Calculated properties

Rb₂PdF₅ (space group P4/mmm), +2.4% biaxial strain parallel to (100), zero out-of-plane strain
functional: r2SCAN meta-GGA
density of states within about 0.2 eV of the Fermi level: 0.073 states/eV per atom
energy relative to the unstrained cell: 5.701 meV/atom
mean in-plane stress, positive in tension: 1.839 GPa

SnPbGeCSi₈ (space group P1)
functional: r2SCAN meta-GGA
density: 4.261 g/cm³
mean distance to the nearest neighbour: 2.232 Å
lattice constant a: 6.707 Å
lattice constant b: 6.714 Å
lattice constant c: 6.716 Å
mean distance from Ge to its 4 nearest neighbours: 2.476 Å

CuPSe (space group Pnma)
functional: HSE06 hybrid DFT
density of states within about 0.4 eV of the Fermi level: 0.098 states/eV per atom

LaAgO (space group P4/nmm)
functional: HISS
lowest optical phonon at the zone centre (negative if imaginary): 43.41 cm⁻¹

TaPd6In (space group P4/mmm)
functional: GGA-PBEsol
elastic constant C33: 280.6 GPa
elastic constant C44: 103.7 GPa
Poisson's ratio (Hill average): 0.304
longitudinal speed of sound in a polycrystal: 5.004 km/s
transverse speed of sound in a polycrystal: 2.655 km/s
elastic Debye temperature: 356.0 K

AlIn3P2AsSb (space group P1), +1% uniaxial strain along [010]
functional: HSE06 hybrid DFT
lowest optical phonon at the zone centre (negative if imaginary): 62.43 cm⁻¹

HfGeO₄ (hafnium germanate) (space group I4̄m2)
functional: r2SCAN meta-GGA
hole mass (harmonic mean over directions): 3.416 m_e

HgIn₄Sb₄S (space group R3m), [11̄00] axis strained uniaxially by +2%
functional: GGA-PBEsol
volume: 33.2 Å³ per atom

MgAgZn (space group I4mm), in the MgRhZn lattice
functional: GGA-PBEsol
theoretical band gap: 0.00 eV

RbNaLiSb (space group R3m)
functional: HSE12s
theoretical smallest direct gap: 0.647 eV

SnHf₂SiO₈ (space group P2/m)
functional: vdW-DF3-opt2
electron effective mass: 0.44 electron masses

CrFePt₂Pd₂Cu₂ (space group C222)
functional: PET-OMat-S (machine-learned potential)
remark: not the ground state
transverse speed of sound in a polycrystal: 2.383 km/s
elastic Debye temperature: 329.8 K